a-SiO2 (4.1 OH/nm²), MoCl5 adsorbed on a full inhibitor layer of CF3COOH (bound by CF3COOH + OH* → C2O2F3* + H2O; 3.4 per nm²), in-plane cell area 1.45 nm², pressure of the gas 10 Pa
functional: transition-state theory on r2SCAN+rVV10
remark: not checked against measurements; one patch of a glass that a learned potential made; the slab has a lower form; with estimated vibrations
log10 of the equilibrium fractional coverage by the intact molecule, ignoring reactions (400 °C): -8.8